DFT results

MgO in Fm-3m, Tc on Mg's site, charge +1, spin 1, about D4h symmetry, nucleus: Mg with 6 O at 2.07 to 2.14 Å, 3.02 Å from the atom with the most spin, mean of 8 alike by r2SCAN on HSE06 geometries (remark: the isotropic part lacks core polarization) → isotropic part of the ²⁵Mg hyperfine tensor -0.62 MHz, ²⁵Mg axial hyperfine parameter b (A∥ = a + 2b) -0.15 MHz